First-principles data

interstitial H near the interface of amorphous HfO2 on monolayer WS2, 0.4 Å into the monolayer WS2 from interface 2, bonded to 1 O at charge +1, bonded to 1 Hf at charge -1 | HSE06+D3(BJ) (remark: one site in one model; this method missed its lab check) | effective correlation energy U (charge 0) -2.83 eV
4H-SiC [P6₃mc], B–S defect pair (B_C–S_C), 4H, charge 0, S = 1/2, hexagonal and quasi-cubic C sites, approx. C1 symmetry | DD-PBE0 on HSE06 geometries (remark: probably depends on the cell's size) | net spin on all the B atoms 0.00 electrons | net spin on all the C atoms 0.27 electrons | net spin on all the S atoms 0.03 electrons | net spin on all the Si atoms 0.71 electrons
ordered Mg₀.₅Zn₀.₅Se [P-4m2], Zn-site Sn, chemically ordered alloy | r²SCAN+rVV10 | Bader charge of the Sn atom (defect charge +2) 1.36 e | Bader charge of the Sn atom (defect charge +1) 1.08 e | Bader charge of the Sn atom (defect charge 0) 0.91 e
amorphous In-Ga-Zn oxide (In:Ga:Zn = 2:3:1), Ga atom (neighbours O at 1.83, 1.84 and 1.85 Å; H at 1.62 Å; nearest metal Ga at 3.19 Å; 1.62 Å from the defect) at an O vacancy holding one H (charge +1; as H on metal; the missing O was bonded to 2 In and 2 Ga; nearest metals Ga at 1.9 Å, In at 2.3 Å, Ga at 2.5 Å, In at 2.8 Å and Ga at 3.6 Å) | r2SCAN (remark: not checked against measurements; a learned potential made the glass; without the cell's charged background, about 0.2 eV higher per unit of positive charge; with the core hole its sign may differ) | initial-state Ga 1s binding-energy shift (relative to its element's mean in the defect-free film) -0.08 eV | initial-state Ga 1s binding-energy shift (relative to the same atom without the defect) 0.12 eV